Calculated properties

Within r2SCAN+rVV10, Au1 Fr3 I6 (Immm) is found to have a shortest Au–I distance of 2.66 Å and a shortest Fr–I distance of 3.82 Å. Ba3 Cd1 O8 Si2 (P-3m1) was studied in r2SCAN, where its ΔE(VB1–VB2) equals 0.00 eV. WMo2Se6 (P-6m2) was studied in r2SCAN+rVV10, where its mean Bader atomic volume of tungsten equals 14.2 Å^3, its mean Bader atomic volume of molybdenum equals 13.8 Å^3 and its mean Bader atomic volume of selenium equals 25.0 Å^3. Within r2SCAN, Cu1 F3 (R-3c) is found to have a G of 47.1 GPa, a Young modulus of 107 GPa, a Poisson's ratio (μ) of 0.14, a density of 4.52 g/cm^3, a bulk modulus under hydrostatic loading of 44.1 GPa and a universal anisotropy factor AU of 2.5. Within r2SCAN, Zr2AgIn2 (C2/m) is found to have a plasma frequency of 2.75 eV, a vF,rms of 3.26 ×10⁵ m/s, a ρ·λ of 22.9 ×10⁻¹⁶ Ω m², a smallest principal plasma frequency of 2.42 eV, a maximum plasma frequency of 3.03 eV and a product of resistivity and electron mean free path along the most favourable axis of 18.8 ×10⁻¹⁶ Ω m². Au2 Cu3 Mn1 (Fddd) was studied in r2SCAN, where its calculated band gap including spin-orbit coupling equals 0.00 eV. Within r2SCAN+rVV10, Ag1 Am1 Ra1 Se3 (Cmcm) is found to have a g(EF) of 0.53 per eV per atom. Cu2 Pd1 Rh1 Sc4 (R-3m) was studied in r2SCAN, where its bulk modulus B0 equals 113 GPa. Within r2SCAN, CaZnGe2O6 (C2/c) is found to have a size of the Zn NMR quadrupolar coupling CQ of 26.7 MHz, a highest Zn NQR frequency of 8.00 MHz, an EFG Vzz (Ge) of -6.19 ×10²¹ V/m², an EFG asymmetry parameter η at the Ge site of 0.26, a size of the Ge NMR quadrupolar coupling CQ of 29.4 MHz and a highest Ge NQR frequency of 4.86 MHz. Within r2SCAN, As4 Cr3 Mn1 (P2/m) is found to have a shortest Cr–As distance of 2.57 Å and a shortest Mn–As distance of 2.59 Å. Au1 Pt3 Zn8 (I4/mmm) was studied in r2SCAN, where its average Pt Bader charge equals -1.12 e, its average Au Bader charge equals -0.87 e and its average Zn Bader charge equals 0.53 e. Within r2SCAN, Ba2 In2 O10 S1 Si3 (Pca2_1) is found to have a first-order pressure coefficient of the electronic gap of 44.5 meV/GPa, a calculated bandgap volume deformation potential αV of -3.89 eV, a calculated change in the smallest direct energy gap per unit volumetric strain of -4.20 eV and a bulk modulus under hydrostatic loading of 87.4 GPa.